{"compound": "Sr3TiMoO8", "space_group": "R3m", "method": "mBJ", "theoretical band gap [eV]": 3.18}
{"compound": "Rb2Al2As2O7", "space_group": "Imm2", "method": "r2SCAN", "theoretical band gap [eV]": 3.98}
{"compound": "MgCdCl4", "space_group": "C2/m", "method": "PBE+D3(BJ)", "theoretical band gap [eV]": 3.92}
{"compound": "GeSiO4", "space_group": "P21212", "system": "(010) surface, 7.0 Å film", "method": "MS2", "theoretical band gap [eV]": 3.08}
{"compound": "scandium sesquitelluride", "space_group": "R-3m", "system": "atomically thin sheet, 3 layers", "method": "PBE", "theoretical band gap [eV]": 0.26}
{"compound": "Rb2CdICl3", "space_group": "Immm", "method": "PBEsol", "theoretical band gap [eV]": 2.40}
{"compound": "Mg2Sn2As3", "space_group": "R3m", "system": "(11-20) surface, 6.1 Å film", "method": "PBE", "theoretical band gap [eV]": 0.00}
{"compound": "Cd2SSe", "space_group": "P3m1", "system": "(11-20) surface, 8.6 Å film", "method": "HSE06@PBE", "theoretical band gap [eV]": 2.46}
{"compound": "Cd3Al2SnO8", "space_group": "Cm", "method": "PBE0@PBE", "theoretical band gap [eV]": 2.92}
{"compound": "HfGa(11-20)", "space_group": "P-6m2", "system": "9.4 Å film", "method": "PBEsol", "theoretical band gap [eV]": 0.00}
{"compound": "CaZrSb2(11-20)", "space_group": "R-3m", "system": "8.4 Å film", "method": "PBE", "remark": "doubtful: the gap is so narrow that the bands may be crossed or inverted", "theoretical band gap [eV]": 0.09}
{"compound": "SnGeSeTe", "space_group": "Pmc2_1", "system": "atomically thin sheet, 2 layers", "method": "HSE06@PBE", "theoretical band gap [eV]": 1.12}